{"formula": "InVC2", "sg": "P6_3mc", "xc": "DFT-PBE", "remark": "without LO-TO splitting", "ω_max(Γ) [1/cm]": 880}
{"formula": "SnSi3O8", "sg": "C2/m", "xc": "PET-OMat-S (machine-learned potential)", "average volume per atom [Å³/atom]": 9.1}
{"formula": "Cd4Hg2S3Se3", "sg": "P3m1", "xc": "DFT (r2SCAN)", "ρ [g/cm³]": 5.970, "average nearest-neighbour interatomic distance [Å]": 2.586, "lattice parameter a [Å]": 4.267, "lattice constant c [Å]": 20.89, "mean Hg-site bond distance (CN = 4) [Å]": 2.624}
{"formula": "MgZn3O4", "sg": "Amm2", "case": "-3.6% uniaxial strain parallel to [010]", "xc": "DFT-PBEsol", "longest O bond length in the first coordination shell [Å]": 1.979, "average lateral strain [%]": 1.262}